Calculated properties

RuH$_2$(PF$_3$)$_4$* ⟶ RuH(PF$_3$)$_4$* + H* on a 13.6 nm⁻² H-precovered, Al-terminated RuAl(100) surface, A = 1.61 nm²
functional: r²SCAN+rVV10//rev-vdW-DF2
remark: the same calculation in rev-vdW-DF2 missed its lab check on clean surfaces' barriers; any barrier to entering the layer is left out; only an estimate, as no saddle converged
E$_{TS}$ relative to the gas-phase reactant: -1.22 eV

reaction Ni(tmeda)Cl2* → NiCl2* + tmeda* on Ni/Si-terminated NiSi(111) precovered with 5.2 Cl per nm², 1.54 nm² cell, tmeda: tetramethylethylenediamine
functional: rev-vdW-DF2
remark: this method missed its lab check on clean surfaces' barriers; the layer rearranges into a higher form than its reference, and a lower one may exist; the search may have missed a lower arrangement of the layer; the path may rise further; only an estimate, as no saddle converged
forward activation barrier from the adsorbed reactant: 0.13 eV

HBr + Al(OH)$_2$(NH$_2$)(H$_2$O) reaction yielding NH$_3$ + AlBr(OH)$_2$(H$_2$O) in water, undissociated solutes at 1 mol L⁻¹ in pure water, no explicit solvent molecules
functional: DLPNO-CCSD(T)/CBS//B3LYP-D4 plus ωB97M-V/SMD solvation
remark: checked against only a few measurements
reaction free energy at 25 °C: -11.2 kJ/mol

fluorine interstitial defect in a-In-Zn-O, In/Zn = 2/1, mean over 4 sites with 2 In around the defect's anion, Fermi level at the conduction band minimum, against ½F2
functional: HSE06
remark: a learned potential made the glass; not checked against measurements
defect formation energy, q = -1: -2.82 eV

fluorinated bixbyite Y$_2$O$_3$(111) at 9.3 F/nm², etch step *YF3 + *O + HF(g) + H2O(g) → *YF3-F + *O-H + H2O(g) (HF splitting its H-F bond over YF3 and O, with H2O as the proton's relay), in-plane cell area of 1.94 nm²
functional: r²SCAN+rVV10
remark: the surface has many forms, and lower ones may exist
ZPE correction to the activation energy from the adsorbed state: -0.11 eV
zero-point correction to the barrier measured from the separated reactants: 0.08 eV
ZPE correction to the coadsorption energy of both molecules before reaction: 0.19 eV
change in zero-point energy from isolated reactants to isolated products: 0.10 eV

rebonded SB step model of otherwise clean Si(001)-(2 × 1), reaction Cl* + H* → HCl(g) (recombinative desorption) at the two atoms of the upper terrace's last dimer (Si-Cl and Ge-H), surface supercell of 4.73 nm²
functional: rev-vdW-DF2//r²SCAN+rVV10
remark: r2SCAN+rVV10 missed its lab check on barriers; a bare dimer is flat rather than buckled in some state; a structure isn't fully relaxed; no saddle was found; other bonds change too; the steps were kept buckled, though a level form with spins is lower in some methods
activation energy: 2.07 eV

NbN (No. 187), nickel-for-niobium substitution ($\mathrm{Ni_{Nb}}$), Δμ$_i$ ≤ 0 and vacancy E$_f$ ≥ 0 as the only bounds on the rich limits, no limits from other compounds
functional: r²SCAN
remark: not checked against measurements
dissolution energy of Ni from bulk Ni (Nb-rich): 3.68 eV
dissolution energy of Ni from bulk Ni (N-rich): 1.02 eV

Ta_4 cluster on α-cristobalite SiO$_2$(101) (2.4 OSiMe3/nm², 2.4 OH/nm²), energetically best arrangement flat on the substrate
functional: r²SCAN+rVV10
remark: may include a change of the surface itself; an atom lies within the surface; the flat form isn't level
minimum intra-cluster Ta-Ta bond length: 2.46 Å
minimum distance to surface O atoms: 2.03 Å
sum of the Bader charges of the cluster atoms: 2.02 e
cluster-projected net spin moment, Hirshfeld scheme: 0.1 μ_B
cluster adhesion energy referenced to the unrelaxed gas-phase cluster in its supported shape (positive means bound): 3.56 eV

beta-Ga$_2$O$_3$ (No. 12), magnesium–beryllium complex ($\mathrm{Mg_{Ga}}$–$\mathrm{Be_{Ga}}$), most favourable atomic arrangement for each defect charge
functional: r²SCAN
remark: not checked against measurements
relaxation volume (charge state -1, electron reservoir at the VBM): -3.4 Å³
charge-state -1 relaxation volume, Fermi level pinned to the conduction band edge: -10.6 Å³

H-covered InP(001), 2×2 reconstructed, neutral B atom on In's site, a single H on every dimer, surface cell of 1.39 nm²
functional: r²SCAN+rVV10
remark: this method missed its lab check
segregation energy from the tenth atomic layer to the second atomic layer (negative if favourable): -0.21 eV
segregation energy from the tenth atomic layer to the fourth atomic layer (negative if favourable): -0.63 eV
segregation energy from the tenth atomic layer to the sixth atomic layer (negative if favourable): -0.03 eV
segregation energy from the tenth atomic layer to the eighth atomic layer (negative if favourable): -0.19 eV

cubic BAs (F-43m), Si on As's site next to interstitial H, charge 0, atom: Si with 1 H at 1.58 Å and 3 B at 1.98 to 2.00 Å, part of the defect
functional: HSE06 ΔSCF on r²SCAN geometries
remark: such values missed their lab check; one k-point can split like atoms by about 0.3 eV; the frozen core may make Si's shifts 10 to 20% too large
Si 2p XPS chemical shift vs. Si on the B site (q = +1): -0.95 eV

non-crystalline In-Ga oxide of metal composition In:Ga = 1:2, In atom (bonded to 6 O at 2.08 to 2.38 Å), defect-free, melt-quenched sample 8
functional: r²SCAN with semicore states
remark: such values missed their lab check, which had only other elements; a learned potential made the glass
quadrupole coupling constant C_Q of ¹¹⁵In: 217 MHz

non-crystalline In–Ga–Zn oxide with [In]:[Ga]:[Zn] = 1:4:1, Ga atom (bonded to 4 O at 1.76 to 1.99 Å), defect-free, melt-quenched sample 7
functional: LAK on r²SCAN geometries
remark: such values missed their lab check; a learned potential made the glass; the sign means little, as η is near 1
nuclear quadrupole coupling constant C_Q of ⁷¹Ga: -36.0 MHz

zinc-blende InP (F-43m), Ru on In's site, net spin 1 μB at charge 0 and 2 μB at charge -1
functional: r²SCAN
remark: one charge would lose its carrier to a band; from an extrapolated curve; such barriers missed their lab check, and real ones can be far lower
classical hole capture barrier at charge -1 from the configuration coordinate diagram: 1.43 eV

CHOH adsorbed on Ru(10-15) precovered with 1.8 (Cp) per nm², 1.69 nm² cell
functional: rev-vdW-DF2
remark: this method missed its lab check on clean surfaces; the clean surface's cell may differ in width
coverage-induced change in adsorption energy from the clean surface (positive if weaker): -0.06 eV

rhombohedral AlLaO$_3$, platinum-for-lanthanum substitution ($\mathrm{Pt_{La}}$)
functional: r²SCAN
closest platinum–oxygen distance, charge state -1: 2.10 Å
off-center distance of the Pt dopant, charge state -1: 0.76 Å
closest platinum–oxygen distance, charge state -2: 2.23 Å
off-center distance of the Pt dopant, charge state -2: 0.55 Å
closest platinum–oxygen distance, charge state -3: 2.56 Å
off-center distance of the Pt dopant, charge state -3: 0.10 Å

F_O in a-InGaZnO$_4$, charge +1, as a fluoride ion, with F bonded to Ga at 1.91 Å, Zn at 2.29 Å, In at 2.50 Å
functional: r²SCAN
remark: a learned potential made the glass
harmonic wavenumber of the highest localised defect vibration (host immobilised): 390 cm-1
Bader partial charge on that fluorine: -0.81 e

m-HfO$_2$, vacancy–silicon complex ($\mathrm{V_{O}}$–$\mathrm{Si_{Hf}}$), O sublattice position coordinated by 3 Hf atoms, mean separation 2.08 Å, total spin magnetization 1 μB (charge state +1), 0 μB (charge state 0), metastable state of the +1 defect
functional: r²SCAN
remark: one charge is never the lowest (negative U); such energies were too low in their lab check
vertical emission energy for radiative electron capture at charge state +1: 0.59 eV
vertical photoionisation energy for electron release from charge state 0: 3.31 eV

near-interfacial aluminum vacancy in the Al$_2$O$_3$/Al$_{0.25}$Ga$_{0.75}$N(0001) system, 4.1 Å into the Al$_{0.25}$Ga$_{0.75}$N from interface 2 (N-face (000$\bar{1}$) Al$_{0.25}$Ga$_{0.75}$N against Al$_2$O$_3$), site bonded to 4 N
functional: HSE06
remark: one site in one model; the defect moves or rebonds away from this site; not converged with the cell's size; this method missed its lab check; includes rebonding
defect level above the Al$_{0.25}$Ga$_{0.75}$N VBM for a change of charge from +4 to +3 with atoms frozen in the initial-state geometry: 1.08 eV
Franck-Condon relaxation energy in charge state +3 after the vertical transition from +4: 0.82 eV
defect level above the Al$_{0.25}$Ga$_{0.75}$N VBM for a change of charge from +3 to +4 with atoms frozen in the initial-state geometry: -0.62 eV
Franck-Condon relaxation energy in charge state +4 after the vertical transition from +3: 0.88 eV
mass-weighted displacement ΔQ between charge states +4 and +3: 15.4 amu^½ Å

cubic TiSrO$_3$, vanadium-for-titanium substitution, chemical potentials referenced to the elemental phases
functional: rev-vdW-DF2 with HSE06 band edges
remark: not checked against measurements
E$_{form}$ (E$_F$ at midgap): 1.50 eV
favored charge state for the Fermi level at the gap center: 1 e

non-crystalline In–Ga–Zn oxide with [In]:[Ga]:[Zn] = 3:1:2, In atom (bonded to 6 O; 3.28 Å from the defect) at an O vacancy with one H 2.3 Å away (charge -1; as H on metal; the missing O was bonded to 3 In and 1 Ga; the metals nearest to the vacant site are Ga at 1.8 Å, In at 2.1 Å, In at 2.3 Å, In at 2.7 Å and Zn at 3.0 Å)
functional: LAK on r²SCAN geometries
remark: such values missed their lab check, which had only other elements; a learned potential made the glass; the structure isn't a minimum in HSE06; it may ionize in a larger cell; metals trap two of the electrons, and in HSE06 such forms are almost never as stable as charge +1
quadrupole coupling constant C_Q of ¹¹⁵In: -257 MHz

(10$\bar{1}$0) surface of AlN, otherwise clean, reaction Zn(C2H5)2(g) + NH2* → NH(ZnC2H5)* + C2H6(g) (exchange with a surface group; the two bonds swap partners) at a surface Al atom, next to one H-capped N atom, supercell area 1.23 nm²
functional: r²SCAN+rVV10
remark: not checked against measurements; a barrierless path may exist; a higher saddle may lie on the way; a lower path may exist; the saddle covers only a later part of the step
E$_{act}$, referenced to the start of the path: 0.99 eV
transition-state energy relative to the separated reactants: -1.99 eV
maximum rise in energy from any state to a later one on the full reaction and desorption profile: 1.14 eV

vacant O site near the boundary between non-crystalline La$_2$O$_3$ and non-crystalline HfO$_2$, 2.3 Å into the amorphous HfO2 from interface 1, total charge +1, reaction: H in the O vacancy → the vacancy + H on a nearby anion
functional: HISS + transition-state theory with a kT/h prefactor
remark: one path at one site in one model; not checked against measurements
lg(k$_f$/s⁻¹), ZPE-corrected, at 125 °C: -33.7
lg(k$_f$/s⁻¹), ZPE-corrected, at 400 °C: -14.4

(0001)-oriented hexagonal La$_2$O$_3$ with a hydroxylated surface carrying 10.0 OH sites per nm², N atom (in C8H24N4Ta; bonded to 2 C and Ta; accepting an H bond from O; one of 4 alike) of the adsorbed product of the step O-H* + Ta(NMe2)5 → O-Ta(NMe2)4* + HNMe2, coverage 0.83 × 10¹⁴ cm⁻²
functional: r²SCAN+rVV10
remark: one of several forms of this termination; the surface is metastable, as it has a lower form; the product may have lower forms
N–C bond length: 1.45 Å
N–Ta bond length: 2.17 Å
H···A hydrogen-bond length (accepted from O): 2.06 Å
vertical position with respect to the top non-H surface atom prior to adsorption: 1.8 Å